{"compound": "O₁₂Rh₂Y₅", "space_group": "C2/m, #12", "system": "pressure: 4 GPa", "method": "DFT-r2SCAN", "magnetic moment [Bohr magnetons per atom]": 0.2}
{"compound": "C6H10Cl4N4Pt", "space_group": "P-1", "system": "at 1.5 GPa", "method": "MS0", "me* [mₑ]": 2.52}
{"compound": "O₇V₂Y₂", "space_group": "Fd-3m, #227", "method": "DFT-HSE06", "magnetic moment [Bohr magnetons per atom]": 0.2}
{"compound": "AlGaIr₄Ni₂", "space_group": "P4/mmm, #123", "method": "r2SCAN-L", "density of states within about 0.2 eV of the Fermi energy [states/eV per atom]": 0.824, "spin polarization near the Fermi level [%]": -54.07, "maximum local spin moment [μB]": 0.965}